{"compound": "GaInSSe", "system": "isolated sheet", "method": "PET-MAD-S 1.6 (machine-learned potential)", "mean 2D Young's modulus [N/m]": 61.89}
{"compound": "CdI2", "system": "sheet", "method": "PBE", "mean 2D Young's modulus [N/m]": 20.30}
{"compound": "hafnium(IV) telluride", "system": "isolated sheet", "method": "PET-OMAD-S (machine-learned potential)", "mean 2D Young's modulus [N/m]": 43.29}
{"compound": "gallium monosulfide", "system": "isolated sheet", "method": "PBEsol", "mean 2D Young's modulus [N/m]": 83.79}
{"compound": "MoTe2", "system": "sheet", "method": "PBEsol", "mean 2D Young's modulus [N/m]": 87.56}
{"compound": "magnesium diiodide", "system": "isolated sheet", "method": "PBE", "mean 2D Young's modulus [N/m]": 27.83}
{"compound": "antimonyl bromide", "system": "isolated sheet", "method": "PBEsol", "mean 2D Young's modulus [N/m]": 96.38}
{"compound": "BrNPb₂", "system": "isolated sheet", "method": "PBE", "mean 2D Young's modulus [N/m]": 35.55}